First-principles data

We ran DFT (r2SCAN) on Mg4NbPt5 in P4/mmm and found that its principal component of the electric field gradient at the niobium site is 0.88 ×10²¹ V/m², its quadrupole asymmetry parameter for niobium is 0.00, its abs(C_Q) for Nb is 6.82 MHz and its highest nuclear quadrupole resonance frequency of niobium is 1.14 MHz.